Calculated properties

With PBEsol ΔSCF on r²SCAN+rVV10 geometries, we obtain for a C atom (in C9H17N2Zr; bonded to 3 H and N; 1.7 Å above the adsorbate-free surface's top heavy atom; one of 3 alike) of the adsorbed product of the step ZrCp(NMe2)3 → Zr(C5H5)(NMe2)2* + NMe2* on bare monoclinic HfO2(-111) (coverage 0.76 per nm²) (remark: its lab check passed, but had no case like this; the product may have lower forms) a C 1s BE (vs. E_vac of the adsorbate-free surface, one-point calibration to experiment) of 290.64 eV.
Calculations on a Si atom (bonded to 3 H and Si) of intact adsorbed Si2H6 on clean m-ZrO₂(-111) (adsorption density 0.75 nm⁻²) with PBEsol ΔSCF on r²SCAN+rVV10 geometries (remark: not checked against measurements; at best metastable, as a reacted form is lower) yield a Si 2p3/2 BE shift (reference: Si attached to Si and 3 H in Si₂H₆ vapor) of -1.90 eV.
Calculations on an O vacancy in the near-interface region of SiO₂ on polar-face Al₀.₂₅Ga₀.₇₅N (4.7 Å into amorphous SiO₂ from interface 2 (N face, (000-1), of Al₀.₂₅Ga₀.₇₅N), site bonded to 2 Si) with DFT-HSE06 (remark: one site in one model; a metastable level; its rebonding leaves an atom further out short of a bond; this method missed its lab check) yield a (+1/0) charge transition level above the VBM of amorphous SiO₂ of 1.52 eV and a CTL (+1/0) depth below the a-SiO₂ CBM of 5.95 eV.
Calculations on Li at an interstitial site neighboring B substituting for Ga in wurtzite gallium(III) nitride (charge +1, Cs symmetry, local vibrational mode: the 5th highest of 9, in a phonon gap) with DFT-r2SCAN yield a fractional contribution of the defect's boron atom to the kinetic energy of the mode of 0.02 and a vibration angle of the defect's Li atom with respect to the c-axis of 25 degrees.